1. AsIn3P2 in Cm: HSEsol theoretical bandgap energy 0.73 eV
2. GeO4Zr in I-4m2: MACE-MPA-0+D3(BJ) (machine-learned potential) ΔHf -2.59 eV/atom
3. MoSi6W2 (100) surface in C2/m, 5.9 Å thick film: DFT (PBE) mean nearest-neighbour distance 2.435 Å, film thickness measured between the outermost atomic centers 5.475 Å, smallest interatomic separation 2.334 Å
4. CaCu5-type Cu5La, neutral copper vacancy (6-fold site), calculated in a cell of 36 atoms: DFT (r2SCAN) mean outward relaxation of the nearest neighbours around the defect 0.019 Å, maximum atomic displacement in the host lattice 0.176 Å